| Crystal | Space group | Method | Valence-band spin splitting Δv [meV] | Linear-in-k valence-band spin-splitting parameter [eV Å] | Conduction-electron spin splitting [meV] | Conduction-band spin-splitting coefficient α [eV Å] |
|---|---|---|---|---|---|---|
| CsBC2F8 | #11 | r2SCAN with spin–orbit coupling | 0.00 | 0.00 | 0.00 | 0.00 |